{"formula": "potassium gallium silicide KGaSi", "sg": "P-6m2, No. 187", "xc": "r2SCAN", "nearest-neighbour Ga–Si distance [Å]": 2.39, "nearest-neighbour K–Ga distance [Å]": 3.63}
{"formula": "Ru-Ir-Ga compound RuIrGa2", "sg": "Fm-3m, No. 225", "xc": "r2SCAN", "nearest-neighbour Ir–Ga distance [Å]": 2.60, "nearest-neighbour Ru–Ga distance [Å]": 2.60}
{"formula": "calcium cobalt osmium oxide CaCoOsO6", "sg": "P312, No. 149", "xc": "r2SCAN+U", "nearest-neighbour Co–O distance [Å]": 1.88, "nearest-neighbour Os–O distance [Å]": 1.88, "nearest-neighbour Ca–O distance [Å]": 2.38}
{"formula": "francium silver zirconium selenide FrAgZrSe3", "sg": "Cmcm, No. 63", "xc": "r2SCAN+rVV10", "nearest-neighbour Ag–Se distance [Å]": 2.56, "nearest-neighbour Zr–Se distance [Å]": 2.75, "nearest-neighbour Fr–Se distance [Å]": 3.64}
{"formula": "NiEuSrO2Br2", "sg": "I4mm, No. 107", "xc": "r2SCAN+U", "nearest-neighbour Ni–O distance [Å]": 2.03, "nearest-neighbour Eu–O distance [Å]": 2.55, "nearest-neighbour Sr–O distance [Å]": 2.61, "nearest-neighbour Ni–Br distance [Å]": 2.89}
{"formula": "Mg-Ag-Ga compound Mg2Ag8Ga", "sg": "C2/m, No. 12", "xc": "r2SCAN", "nearest-neighbour Mg–Ag distance [Å]": 2.82, "nearest-neighbour Ag–Ga distance [Å]": 2.83, "shortest Ag–Ag bond length [Å]": 2.86}
{"formula": "V-Co-Ru compound V3CoRu2", "sg": "P4/mmm, No. 123", "xc": "r2SCAN", "nearest-neighbour V–Co distance [Å]": 2.51, "nearest-neighbour V–Ru distance [Å]": 2.59}
{"formula": "Ca-Mn-Al compound CaMn2Al10", "sg": "Cmcm, No. 63", "xc": "r2SCAN", "nearest-neighbour Mn–Al distance [Å]": 2.57, "shortest Al–Al bond length [Å]": 2.60, "nearest-neighbour Ca–Al distance [Å]": 3.15}